According to r²SCAN on HSE06 geometries, V_Si in 4H-SiC (4H polytype, charge -1, spin 3/2, on the hexagonal site of Si, about C3v symmetry, nucleus: C with 4 Si at 1.88 to 1.91 Å, 2.96 Å from the atom with the most spin, mean of 3 alike) (remark: in a test radical the isotropic part was over 25% off the all-electron value) has an isotropic HFCC for ¹³C of 5.90 MHz and a ¹³C anisotropic hyperfine parameter b (A∥ = a + 2b) of 1.21 MHz.
According to DFT (r2SCAN), hcp Ru Σ7 (21-30)[0001] symmetrical tilt grain boundary with Cu impurity (1 solute atom per 0.61 nm²) (remark: only its sign was checked against measurements; the host has moments that may be an artifact) has a Rice-Wang change in cleavage work per impurity atom (negative when embrittling), impurity at its minimum-energy site on either cleaved surface of -0.74 eV and a ΔW_sep per unit area with the solute on its preferred fracture surface, at the most stable site of -0.19 J m-2.